Simulation summary

When the gas-to-solid reaction forming one TaSi<sub>2</sub>(s) from TaF<sub>5</sub>(g) and 13/4 Si<sub>3</sub>H<sub>8</sub>(g), with 5/4 SiF<sub>4</sub>(g) and 13/2 SiH<sub>4</sub>(g) as by-products is calculated with rev-vdW-DF2 (remark: this method missed its lab check, putting depositions too far uphill), the reaction energy (electronic) is -3.43 eV, the reaction free energy at 200 °C with each gas at 1 bar is -4.75 eV, the reaction free energy at 300 °C with each gas at 1 bar is -5.00 eV and the reaction free energy at 400 °C with each gas at 1 bar is -5.22 eV.
When magnesium-doped monoclinic Hf<sub>0.5</sub>Zr<sub>0.5</sub>O<sub>2</sub>, S.G. P21/c, 3.12% cation-site doping, O-site vacancies 1.56% compensating and 3.12% uncompensated (fully relaxed, single Zr<sub>16</sub>Hf<sub>15</sub>MgO<sub>61</sub> SQS) is calculated with PBEsol (remark: not checked against measurements), the smallest pseudocubic lattice constant is 5.106 Å, the intermediate pseudo-cubic cell parameter is 5.179 Å and the longest pseudocubic axis is 5.276 Å.
We ran PBEsol ΔSCF on r2SCAN+rVV10 geometries on a surface Si atom (bonded to 2 Si and 4 Ti, and to Si of the adsorbate; 0.1 Å above the adsorbate-free surface's top heavy atom; one of 2 alike) beside reacted SiH2I2 (split into SiH2 (on Si and Ti) and 2 × I (on Ti)) on clean C54-TiSi<sub>2</sub>(001) (coverage = 0.64/nm2) (remark: its lab check passed, but had no case like this; the thin slab distorts; the surface is metastable, as it has a lower form; other products may be lower) and found that its Fermi-referenced Si 2p3/2 XPS binding energy calibrated to a single measured peak is 99.33 eV and its Si 2p3/2 relative binding energy (substrate line set to zero) is 0.18 eV.
When dichlorobis(cyclopentadienyl)hafnium adsorbed on a full inhibitor layer of bis(dimethylamino)dimethylsilane (bound by SiMe2(NMe2)2 → SiC4H12N* + C2H6N*; 1.3 per nm²), less one molecule per cell, on clean W(110) (10 Pa gas pressure, 1.48 nm² cell) is calculated with transition-state theory on optB88-vdW//r2SCAN+rVV10 (remark: not checked against measurements; with estimated vibrations), the log10 of the equilibrium fractional coverage of the molecular (non-dissociated) precursor state at 250 °C, ignoring its reactions is 0.0.
When 4-layer WSe<sub>2</sub> with AbA BcB CaC AbA stacking (stacking listed bottom to top, anions in uppercase, symmetric dual-gate doping, electronic temperature 300 K, fixed atomic positions) is calculated with rev-vdW-DF2 with spin-orbit coupling (remark: not checked against measurements; rough if the carriers fill a light pocket), the E<sub>F</sub> − E<sub>V</sub> at p = 3×10¹³ cm⁻² is -58 meV, the E<sub>F</sub> − E<sub>V</sub> at p = 1×10¹³ cm⁻² is -10 meV, the E<sub>F</sub> − E<sub>V</sub> at p = 0.3×10¹³ cm⁻² is 25 meV, the Fermi level relative to the conduction band minimum at an electron density of 0.3×10¹³ cm⁻² is -44 meV, the Fermi level relative to the conduction band minimum at an electron density of 1×10¹³ cm⁻² is -7 meV and the Fermi level relative to the conduction band minimum at an electron density of 3×10¹³ cm⁻² is 38 meV.
We ran r2SCAN+rVV10 on a 4-atom Rh cluster on bare β-Si<sub>3</sub>N<sub>4</sub>(0001) (most stable three-dimensional or standing geometry) (remark: the surface is metastable, as it has a lower form) and found that its shortest Rh-Rh bond length in the cluster is 2.42 Å, its minimum distance to surface N atoms is 1.97 Å, its net Bader charge of the cluster is -0.23 e, its Hirshfeld-partitioned net spin moment on the supported cluster is 1.7 Bohr magnetons and its adhesion energy from a single-point free-cluster reference at the supported geometry (positive if bound) is 11.51 eV.
We ran r2SCAN on r2SCAN+rVV10 geometries on the reaction Si-O + HF → Si-F + H-O of one molecule with one Si-O bond in amorphous SiOCN with 11% H (modelled as Si40O40N18C10H14) (at one 1.65 Å bond picked for a low transition state, with the attacked Si bonded to 1 O, 2 N and 1 C, and the leaving O to 2 Si at an angle of 121° to the bond) (remark: not checked against measurements; the glass is a bond-switching model) and found that its pre-reactive complex energy relative to the separated reactants (free molecule and empty glass) is -0.49 eV.
We ran ωB97M-V//ωB97X-D3(BJ) on gaseous CF3CFCF2I (remark: not checked against measurements) and found that its adiabatic ionisation energy to the rearranged cation is 8.32 eV.
When an oxygen antisite on the nitrogen site neighboring hydrogen at an interstitial site (O<sub>N</sub>–H<sub>i</sub>) in sinoite (disilicon dinitride oxide) (charge +1, spin 1/2, about C1 symmetry, nucleus: O with 2 Si at 1.62 to 1.63 Å, 2.81 Å from the atom with the most spin) is calculated with r2SCAN on HSE06 geometries (remark: this charge is never the stable one; in a test radical the isotropic part was over 25% off the all-electron value), the Fermi contact hyperfine coupling a<sub>iso</sub> of ¹⁷O is -0.59 MHz and the anisotropic part b of the ¹⁷O hyperfine interaction (A∥ = a<sub>iso</sub> + 2b) is -1.16 MHz.
When polar orthorhombic (Pca21) ZrO2 with Ce on 6.25% of the cation sites (clamped to the polar phase's (111) plane at -3% biaxial strain, in its own lowest orientation, one quasi-random Zr30Ce2O64 cell) is calculated with LDA (remark: not checked against measurements), the smallest pseudocubic lattice constant is 5.005 Å, the intermediate pseudo-cubic cell parameter is 5.022 Å and the longest pseudocubic axis is 5.155 Å.
We ran r2SCAN+rVV10 on nickel at the indium position (Ni<sub>In</sub>) in InAs (indium arsenide) (remark: this charge state isn't settled) and found that its r<sub>min</sub>(Ni–As), charge state q = 0 is 2.36 Å and its displacement of Ni from the lattice site in charge state 0 is 0.08 Å.
When a Ga atom (bonded to 4 O; 3.51 Å from the defect) at interstitial H (charge -1; as a hydroxyl; nearest metals Ga at 2.4 Å, Zn at 2.6 Å, In at 2.9 Å, Zn at 3.0 Å and Zn at 3.0 Å) in amorphous In-Ga-Zn oxide (In:Ga:Zn = 1:3:2) is calculated with HSE06 on r2SCAN geometries (remark: such values missed their lab check; a learned potential made the glass; metals trap two of the electrons, and in HSE06 such forms are almost never as stable as charge +1; includes a lasting rearrangement of the glass), the NQCC C_Q for Ga-71 is 10.3 MHz.
We ran r2SCAN+rVV10 on wurtzite-type GaN with lanthanum substituted on 4.17% of the cation sites (fully relaxed, single Ga<sub>46</sub>La<sub>2</sub>N<sub>48</sub> SQS) and found that its theoretical density is 6.177 g/cm^3, its effective polar phonon frequency normal to the c axis is 527 1/cm and its effective polar phonon frequency along c is 505 1/cm.
We ran rev-vdW-DF2 on the CH<sub>3</sub>NH<sub>2</sub>* fragmentation step giving CH<sub>3</sub>* + NH<sub>2</sub>* on a RhAl(110) slab with an Al/Rh mixed termination (remark: this method missed its lab check) and found that its transition-state energy relative to the adsorbed reactant is 1.96 eV and its saddle-point energy with respect to the gaseous reactant is 0.89 eV.
We ran RPBE//rev-vdW-DF2 on the reaction Al(CH3)* + H* → Al* + CH4* on Al-terminated γ-TiAl(110) (remark: this method puts whole depositions too far uphill) and found that its ΔE<sub>r</sub> (each adsorbed species calculated separately) is 0.78 eV.
When magnesium at the silicon position neighboring a vacant carbon site (Mg<sub>Si</sub>–Va<sub>C</sub>) in 4H-silicon carbide (C_h–Si_k site pair, total magnetization 0 μ_B (q = 0) and 1 μ_B (q = -1)) is calculated with HSE06 + one-dimensional multiphonon theory (remark: such values missed their lab check badly, and real capture can be far faster), the electron capture cross section by direct multiphonon emission at 300 K for the defect in charge state 0 is 1.7e-15 cm², the electron capture cross section by direct multiphonon emission at 150 K for the defect in charge state 0 is 1.7e-15 cm², the electron capture cross section by direct multiphonon emission at 450 K for the defect in charge state 0 is 2e-15 cm², the nonradiative electron capture coefficient at 300 K, direct multiphonon emission, for a center initially in charge state 0 is 3.3e-08 cm³/s and the E<sub>σ</sub> for electron capture near 300 K, initial charge state q = 0 is 0.01 eV.